Calculated properties

Formula & System & Theory & Remark & Result \\
\hline
the reaction dmbd* → CH3C(CH)C(CH2)CH3* + H* on Ru(10-15) & dmbd: 2,3-dimethylbutadiene & harmonic transition-state theory on rev-vdW-DF2 & this method missed its lab check on barriers & log10 k$_{f}$(200 °C) in s⁻¹ 5.5; log10 k$_{f}$(300 °C) in s⁻¹ 6.8; log10 k$_{f}$(400 °C) in s⁻¹ 7.8; common logarithm of the rate constant of the back reaction in s⁻¹ per site, at 300 °C and unit coverages 6.4; common logarithm of the reaction probability per molecule striking the surface from the gas at 300 °C 0.0 \\
cyclo[C(CCH$_{2}$)CHCH(O)CHCHCH]* + O* → cyclo[C(CCH)CHCH(O)CHCHCH]* + OH* on Mo(111) & - & harmonic transition-state theory on RPBE//rev-vdW-DF2 & - & log10 of the forward rate constant in s⁻¹ at 200 °C, per site at unit coverages 4.6; log10 of the forward rate constant in s⁻¹ at 300 °C, per site at unit coverages 6.1; log10 of the forward rate constant in s⁻¹ at 400 °C, per site at unit coverages 7.2; common logarithm of the rate constant of the back reaction in s⁻¹ per site, at 300 °C and unit coverages 6.7 \\